Simulation summary

| formula | symmetry | case | functional | remark | result |
|---|---|---|---|---|---|
| AlCuRhHf | F4̄3m | - | r2SCAN | - | electron-phonon coupling constant λ 0.703; electrons' mean free path at 300 K 2.825 nm |
| Be₄Se₃O | P4̄3m | - | LDA | - | longitudinal speed of sound in a polycrystal 6.655 km/s; transverse speed of sound in a polycrystal 3.960 km/s; elastic Debye temperature 547.0 K |
| Hf₂N | Pnnm | - | rev-vdW-DF2 | - | lowest optical phonon at the zone centre (negative if imaginary) 63.87 cm⁻¹ |
| Hf2SnS6 | P-3m1 | - | mBEEF | - | computed smallest direct gap 2.171 eV |
| SrSO4 | I41/amd | on the lattice of CaSO4 | SG4 | - | computed band gap 6.53 eV |
| SrBr₂ | Fm3̄m | lattice fixed to that of BaBr₂ | HSE06 | - | lowest optical phonon at the zone centre (negative if imaginary) 63.76 cm⁻¹ |
| VNbMo6 | Amm2 | - | PET-OMAD-S (machine-learned potential) | - | shear modulus (Hill average) 82.51 GPa; Young's modulus (Hill average) 221.7 GPa; Poisson's ratio (Hill average) 0.344; longitudinal speed of sound in a polycrystal 5.949 km/s; transverse speed of sound in a polycrystal 2.904 km/s; elastic Debye temperature 391.5 K |
| PdRuZr₄ | P4/mmm | - | SevenNet-0 (machine-learned potential) | without LO-TO splitting | top optical phonon 188 cm⁻¹ |